Computed values

[DFT-HSE06] ferroelectric orthorhombic HfO2, O–Si defect pair (O_i–Si_Hf), charge +1, spin 1/2, about C1 symmetry, nucleus: O with 1 O at 1.31 Å, 1 Si at 1.81 Å and 1 Hf at 2.87 Å, part of the defect and with the most spin (remark: the electron may be partly the host's own): isotropic ¹⁷O hyperfine coupling a = -55.3 MHz, axial ¹⁷O hyperfine coupling b (A∥ = a + 2b) = -101 MHz, quadrupole coupling eQVzz/h of ¹⁷O = 13.2 MHz, field-gradient asymmetry η = 0.87, net spin on the atom (in its Voronoi cell) = 0.560 electrons, net s spin on the atom (in its PAW sphere) = 0.010 electrons